DFT results

[WC] tetragonal AgCd₂AlS₄ [I4̄2m, #121]: theoretical band gap = 1.39 eV
[LDA] tetragonal Cs₂MoOI₅ [I4mm, #107] (remark: not the ground state): theoretical band gap = 0.27 eV
[DD-RSH-CAM] monoclinic Y2O3 [C2/m], +2.25% shear strain between [100] and [010]: theoretical band gap = 7.03 eV; vs lab value: unstrained Y2O3 (Ia-3): band gap = 5.6 eV (approximate value)
[HSE06] HfZrCS [R3m]: theoretical band gap = 0.00 eV
[MS0] In2AlNSb2 [P3m1]: theoretical band gap = 0.00 eV
[HSE12] rhombohedral V₄Ge₃Sn [R3m, #160]: theoretical band gap = 0.00 eV
[LDA] triclinic Ag₂In₂SeSTe₂ [P1, #1]: theoretical band gap = 0.00 eV
[PBEsol+DMFT] PdAl2 [I4/mmm]: theoretical band gap = 0.00 eV